Calculated properties

crystal, space group, functional, remark, ΔH_f [eV/atom]
BaLaNi2Ru2Ge4, C222, AM05, doubtful: it includes the strain energy of another functional's geometry, -0.51
monoclinic SrCu₂SiSe₂Te₂, C2, vdW-DF3-opt2, -, -0.55
orthorhombic Hf₃MoC₄, Pmmm, r²SCAN-L, doubtful: it includes the strain energy of another functional's geometry, -0.82
rhombohedral ordered In₀.₅Ga₀.₅AlO₃, R3m, N12, doubtful: it includes the strain energy of another functional's geometry, -2.27
TaHfS3Se, P3m1, DFT-HSE06, doubtful: it includes the strain energy of another functional's geometry, -1.35
Cd3Sn2ZnO6, C2, vdW-DF2, doubtful: it includes the strain energy of another functional's geometry, -1.20
monoclinic IrAg₂Co₃, P2/m, SevenNet-l3i5 (machine-learned potential), -, 0.35
rhombohedral ordered Hg₀.₂Zn₀.₈S₀.₈Te₀.₂, R3m, DFT-HSE06, -, -0.70
tetragonal Mg₂ScPd₃, P4/mmm, r²SCAN+SOC, -, -0.80
cubic TiIrBi, F4̄3m, DFT-HSE06, -, -0.67
Fe3GaPb2, P6/mmm, DFT-r2SCAN, -, 0.24
tetragonal lead scandium niobate, P4/mmm, DFT-PBEsol, -, -2.35